DFT results

When La3EuZr4O14 (space group #166) is calculated with r2SCAN, the dNN(Zr–O) is 2.10 angstrom, the dNN(Eu–O) is 2.26 angstrom and the dNN(La–O) is 2.36 angstrom.

We ran r²SCAN+U on SrCrF6 (space group #148) and found that its dNN(Cr–F) is 1.83 angstrom and its dNN(Sr–F) is 2.44 angstrom.